polar orthorhombic (Pca21) Hf0.5Zr0.5O2, (111) film at +3% biaxial strain, one quasi-random Hf16Zr16O64 cell, uniform polarization reversal with oxygen crossing the cation planes, through Pbcm by DFT-r2SCAN (remark: the same calculation in r2SCAN+rVV10 missed its lab check; real films switch at far lower fields) -> ideal coercive field from the steepest point of the switching energy profile, forward 16.9 MV/cm, E_c,int from the path's maximum slope, backward direction 17.0 MV/cm
polar orthorhombic ZrO₂ (space group Pca2_1) with 12.5% of the cations replaced by Sc and 12.5% by Nb, zero stress, single Zr₂₄Sc₄Nb₄O₆₄ SQS cell, homogeneous polarization switching with polar and spacer layers interchanged by DFT-PBEsol (remark: the same calculation in r2SCAN+rVV10 missed its lab check; another path to the same state is lower; real films switch at far lower fields) -> ideal coercive field from the steepest point of the switching energy profile, forward 13.0 MV/cm, E_c,int from the path's maximum slope, backward direction 12.9 MV/cm
Al-substituted polar orthorhombic HfO₂ with Al on 6.25% of cation sites and 1.56% of the O sites vacant to compensate it, uniform switching with polar-spacer interchange, (001) film, ε_biax = -3%, one quasirandom Hf₃₀Al₂O₆₃ cell by DFT-r2SCAN (remark: the same calculation in r2SCAN+rVV10 missed its lab check; real films switch at far lower fields) -> ideal coercive field from the steepest point of the switching energy profile, forward 13.1 MV/cm, E_c,int from the path's maximum slope, backward direction 10.0 MV/cm
ZrO₂:Ti (Pca2₁, Ti on 3.12% of cation sites), zero stress, single Zr₃₁TiO₆₄ SQS, homogeneous polarization switching via Pbcm, O ions crossing the cation planes by r2SCAN+rVV10 (remark: this method missed its lab check; real films switch at far lower fields) -> ideal coercive field from the steepest point of the switching energy profile, forward 13.0 MV/cm, E_c,int from the path's maximum slope, backward direction 13.0 MV/cm
polar orthorhombic (Pca21) Hf0.5Zr0.5O2 with La on 6.25% of the cation sites and compensating vacancies on 1.56% of the O sites, (001) film at 0% biaxial strain, one quasi-random Hf15Zr15La2O63 cell, uniform polarization reversal with the polar and spacer layers swapping roles by DFT (LDA) (remark: the same calculation in r2SCAN+rVV10 missed its lab check; real films switch at far lower fields) -> ideal coercive field from the steepest point of the switching energy profile, forward 10.3 MV/cm, E_c,int from the path's maximum slope, backward direction 5.3 MV/cm
wurtzite Al0.83Sc0.17N with Ga on 50% of the cation sites, stress-free, one quasi-random Ga24Al16Sc8N48 cell, uniform polarization reversal through the layered hexagonal structure by DFT (LDA) (remark: the same calculation in r2SCAN+rVV10 missed its lab check; real films switch at far lower fields) -> ideal coercive field from the steepest point of the switching energy profile, forward 27.5 MV/cm, E_c,int from the path's maximum slope, backward direction 27.6 MV/cm
wurtzite GaN with Zn on 8.33% of the cation sites and O on 8.33% of the anion sites, stress-free, one quasi-random Ga44Zn4N44O4 cell, uniform polarization reversal through the layered hexagonal structure by DFT (LDA) (remark: the same calculation in r2SCAN+rVV10 missed its lab check; real films switch at far lower fields) -> ideal coercive field from the steepest point of the switching energy profile, forward 39.2 MV/cm, E_c,int from the path's maximum slope, backward direction 39.3 MV/cm
polar orthorhombic Hf₀.₅Zr₀.₅O₂ (space group Pca2_1) with 6.25% of the cations replaced by Ca and 12.5% by Nb, 0 GPa, one Hf₁₃Zr₁₃Nb₄Ca₂O₆₄ quasirandom supercell, spatially uniform +P to −P switching, tetragonal pathway by DFT-r2SCAN (remark: the same calculation in r2SCAN+rVV10 missed its lab check; the tetragonal structure is no minimum here, so the path may pass by others; real films switch at far lower fields) -> ideal coercive field from the steepest point of the switching energy profile, forward 9.6 MV/cm, E_c,int from the path's maximum slope, backward direction 12.1 MV/cm
HfO₂:Zr in the polar orthorhombic phase at 25% cation substitution, the dopants filling adjacent (010) cation planes in turn, Hf₂₄Zr₈O₆₄ cell at zero stress, coherent polarization reversal via the tetragonal structure by DFT (LDA) (remark: the same calculation in r2SCAN+rVV10 missed its lab check; real films switch at far lower fields) -> ideal coercive field from the steepest point of the switching energy profile, forward 17.2 MV/cm, E_c,int from the path's maximum slope, backward direction 17.1 MV/cm
Sc-doped wurtzite AlN with Sc on 16.7% of cation sites, Al₄₀Sc₈N₄₈ SQS (one configuration), (0001) film strained biaxially by -1%, homogeneous +P to -P or reverse switching through the layered hexagonal structure by DFT-r2SCAN (remark: the same calculation in r2SCAN+rVV10 missed its lab check; real films switch at far lower fields) -> ideal coercive field from the steepest point of the switching energy profile, forward 34.9 MV/cm, E_c,int from the path's maximum slope, backward direction 34.9 MV/cm
polar orthorhombic (Pca21) HfO2 with Ca on 3.12% of the cation sites and compensating vacancies on 1.56% of the O sites, (111) film at 0% biaxial strain, one quasi-random Hf31CaO63 cell, uniform polarization reversal through the tetragonal structure by DFT (LDA) (remark: the same calculation in r2SCAN+rVV10 missed its lab check; real films switch at far lower fields) -> ideal coercive field from the steepest point of the switching energy profile, forward 14.3 MV/cm, E_c,int from the path's maximum slope, backward direction 12.7 MV/cm
wurtzite ZnO with Sr on 16.7% of the cation sites, stress-free, one quasi-random Zn40Sr8O48 cell, uniform polarization reversal through the layered hexagonal structure by r2SCAN+rVV10 (remark: this method missed its lab check; real films switch at far lower fields) -> ideal coercive field from the steepest point of the switching energy profile, forward 18.7 MV/cm, E_c,int from the path's maximum slope, backward direction 17.0 MV/cm